{"formula": "HfCl4/α-Al2O3(0001) (clean surface)", "case": "adsorbed as the whole molecule, 0.73 per square nanometre", "xc": "rev-vdW-DF2//r²SCAN+rVV10", "remark": "not checked against measurements; at best metastable, as a reacted form is lower in r2SCAN+rVV10", "Ead (negative values indicate attraction to the surface) [eV]": -3.95}
{"formula": "MeNHNH2 adsorbed on α-cristobalite SiO2(101) with 4.9 single silanols per nm²", "case": "coverage 0.61 per nm², intact", "xc": "RPBE-D3//r²SCAN+rVV10", "remark": "the same calculation in r2SCAN+rVV10 missed its lab check", "Ead (negative values indicate attraction to the surface) [eV]": -0.91}
{"formula": "SiH4 adsorbed on fluorinated monoclinic HfO2(001) with 7.6 bridging F per nm²", "case": "adsorbed as the whole molecule, 0.95 per square nanometre", "xc": "rev-vdW-DF2//r²SCAN+rVV10", "remark": "not checked against measurements; one of several forms of this termination; the surface is metastable, as it has a lower form", "Ead (negative values indicate attraction to the surface) [eV]": -0.36}
{"formula": "AsH3 on H-precovered Ru(0001) at one monolayer, H in fcc hollows", "case": "adsorbed as the whole molecule, 0.99 per square nanometre", "xc": "RPBE", "remark": "not checked against measurements", "Ead (negative values indicate attraction to the surface) [eV]": 0.32}